First-principles data

We ran DFT (r2SCAN) on a defect pair of In-site Be and In-site Mg (Be_In–Mg_In) in indium phosphide (InP) (net charge 0 e) and found that its Bader partial charge q on one phosphorus atom lying 2.1 Å from the defect center is -0.83 e, its q_Bader(P) averaged over 4 atoms 3.1 Å from the defect center is -1.10 e, its q_Bader(In) averaged over 2 atoms 3.4 Å from the defect center is 0.82 e, its Bader partial charge q on one phosphorus atom lying 3.7 Å from the defect center is -0.80 e, its Bader partial charge q on one phosphorus atom lying 4.4 Å from the defect center is -1.10 e and its q_Bader(In) averaged over 2 atoms 5.3 Å from the defect center is 0.82 e.